With r2SCAN+rVV10, we obtain for Sr2SnSe3 (space group Imm2) an acceptor ionisation energy in the hydrogen-like model of 19.80 meV, an acceptor Bohr radius of 10.0 angstrom and a static permittivity ε_s in the screened Coulomb potential of a point charge of 32.9.